Within BEEF-vdW on rescaled rev-vdW-DF2 geometries, Ni in place of one Al atom 2.2 Å below the Al/Rh-terminated RhAl(110) surface (remark: the same calculation in rev-vdW-DF2 missed its lab check on pure metals) is found to have a substitution energy E_sub (Ni from FM bulk Ni, Al to bulk Al) of 2.18 eV and a segregation energy relative to the equivalent site 4.3 Å below the surface (negative if this site is favored) of 0.10 eV.
Within r2SCAN+rVV10, the band of the scissor of CH2 bonded to C and N (mixed with the antisymmetric deformation of CH3 bonded to N; antisymmetric deformation of CH3 bonded to C; the lower in wavenumber of 2 such; one mode per cell) at the reacting site after the step O-H* + Hf(NEtMe)4 → O-Hf(NEtMe)3* + HNEtMe on amorphous SiO2 with 4.1 OH per nm² (1.5 nm² cell) (remark: not checked against measurements; one small patch, and a learned potential made the glass; the product may have lower forms) is found to have an IR intensity per cell from the dynamic dipole normal to the surface of 1.8 km/mol.
Within transition-state theory on rev-vdW-DF2//r2SCAN+rVV10, the reaction O-[C3H9Si]* + HfI4 → O-HfI3* + [C3H9Si]I at a full inhibitor layer of (dimethylamino)trimethylsilane (bound by SiMe3(NMe2) + H* → SiC3H9* + C2H7N; 2.5 per nm²), less one molecule per cell, on amorphous HfO2 with 6.7 OH per nm² (1.19 nm² cell, gas at 10 Pa) (remark: not checked against measurements; one patch of a glass that a learned potential made; with estimated vibrations) is found to have a common logarithm of the forward reaction rate coefficient (per second, from the adsorbed state) at 250 °C of 0.7.
[Zr(C3H6NO2)(OH)3(H2O)] dissolved in water (octahedral, singlet, ligand bound by 1 amine N and 1 carboxyl O; ligand, in any protonation state: L-alaninate) was studied in B3LYP-D4/C-PCM with 12 explicit outer waters, where its average distance from zirconium to the coordinated carboxyl oxygen equals 2.145 angstrom, its mean zirconium–amine nitrogen bond length equals 2.400 angstrom, its d_avg(Zr–OH) equals 2.023 angstrom, its average Zr–OH₂ bond length equals 2.307 angstrom, its hydrogen-bond number NHB (donor: solute, acceptor: outer waters) equals 5 and its number of HOH···solute hydrogen bonds from the outer waters equals 6.